Calculated properties

| Formula | Space group | Case | Functional | r2SCAN molecular adsorption energy of O$_2$ [eV] |
|---|---|---|---|---|
| Pd$_3$Ag$_4$ | Immm, No. 71 | (110) surface plane | r²SCAN | -0.68 |